DFT results

crystal  symmetry  case  theory  remark  result
Si₂GeN₄ (010) surface  P2₁/m  t_film = 7.5 Å  HSE06 hybrid DFT  -  ionization potential (IP) 6.6 eV
sulvanite-type Cu3TaSe4  P-43m  neutral Cu-on-Ta antisite, 32-atom cell, from the pure elements  r2SCAN+rVV10  doubtful: it includes the strain energy of another functional's geometry  E_f 4.3 eV
CoPt2Ni  Pmmm  -  GGA-PBE  -  density of states within about 0.2 eV of the Fermi energy 1.154 states/eV per atom; mean magnitude of the group velocity on the Fermi surface 3.156 10⁵ m/s; spin polarization ratio near the Fermi energy -59.39 %; largest atomic spin magnetic moment 2.056 μ_B; polycrystalline shear modulus in the Voigt-Reuss-Hill approximation 103.7 GPa; aggregate Young's modulus Y (VRH) 268.9 GPa
ordered Si₂.₅Ge₁.₅C  Cm  neutral Ge vacancy (V_Ge) (site 2 of 3), 30 atoms/cell  r2SCAN+SOC  -  density of states within about 0.4 eV of the Fermi energy 0.138 states/eV per atom